non-crystalline SiO2 with 4.1 surface OH groups per square nanometer, inhibitor layer of aniline (bound by aniline + OH* → C6H6N* + H2O), 1.45 nm² surface unit cell, packing density 0.7 molecules/nm² / r2SCAN+rVV10 (remark: one patch of a glass that a learned potential made; the slab has a lower form; this layer may not form) / covered area fraction (van der Waals spheres): 0.24 / largest opening diameter: 9.2 angstrom / average adsorbate height above the surface (to the top atom of each molecule): 1.4 angstrom